Nb₈Pd (Fmmm) by HISS → computed band gap 0.00 eV
Al3GaN4 (P3m1) by DFT (PBEsol) → lowest optical phonon at the zone centre (negative if imaginary) 129.7 cm⁻¹
BaCaCuZn₄Ge₃ (P4̄m2), -1.5% (001) biaxial strain by DFT (PBEsol) → volume 18.9 Å³/atom
In₃Se₂S (Immm) by optB88-vdW (remark: doubtful: it includes the strain energy of another functional's geometry) → formation energy -0.55 eV/atom